Q: What does r2SCAN give for solute Os atoms in nickel disilicide (No. 225) (rich limits from the elemental reference phases or the onset of spontaneous vacancy formation, neglecting secondary compound phases) (remark: this method missed its lab check)?
A: The activation energy for Ni-vacancy-mediated diffusion at equilibrium under Ni-rich conditions, referenced to the most stable site is 6.44 eV and the equilibrium Ea for Ni-vacancy-assisted diffusion from the ground-state site, Si-rich is 6.11 eV.